formula & symmetry & functional & result \\
\hline
rhombohedral B2Ga5InN8 & R3m, #160 & DFT-r2SCAN & crystal density 5.868 g cm⁻³; average nearest-neighbor distance 1.808 Å; lattice constant a 3.095 Å; c-axis length 61.09 Å; N-site bond distance averaged over the first neighbor shell 1.900 Å \\
tetragonal FeIr4Mg3 & P4/mmm, #123 & DFT-r2SCAN & crystal density 13.02 g cm⁻³; average nearest-neighbor distance 2.632 Å; lattice constant a 4.319 Å; c-axis length 6.136 Å; mean distance between the magnesium site and the 8 closest atoms 2.661 Å \\